Task: estimate the r²SCAN + Boltzmann transport with a constant relaxation time result for ZrGa2 (#65) (r2SCAN-optimized geometry with lattice parameters a < c < b) (remark: this method missed its lab check on Hall coefficients for a constant mean free path; a component's sign depends on the scattering that is assumed).
Answer: low-field ordinary Hall constant at 295 K for a field applied along the a direction (positive if hole-like) -3.50 ×10⁻¹⁰ m³/C, ordinary low-field Hall coefficient RH for B ∥ b at 295 K (negative for electrons) 2.57 ×10⁻¹⁰ m³/C, low-field ordinary RH (295 K, H ∥ c) 2.71 ×10⁻¹⁰ m³/C and ordinary RH at 295 K (low-field limit, directional average, negative if electron-like) 0.594 ×10⁻¹⁰ m³/C

Q: What does HSE06 + Boltzmann transport with a constant relaxation time give for IrPdB (#43) (relaxed using the r2SCAN functional, c the shortest axis and b the longest) (remark: the same calculation in r2SCAN missed its lab check on Hall coefficients for a constant mean free path)?
A: The low-field ordinary Hall constant at 295 K for a field applied along the a direction (positive if hole-like) is -5.84 ×10⁻¹⁰ m³/C, the ordinary low-field Hall coefficient RH for B ∥ b at 295 K (negative for electrons) is 0.120 ×10⁻¹⁰ m³/C, the low-field ordinary RH (295 K, H ∥ c) is 2.17 ×10⁻¹⁰ m³/C and the ordinary RH at 295 K (low-field limit, directional average, negative if electron-like) is -1.18 ×10⁻¹⁰ m³/C.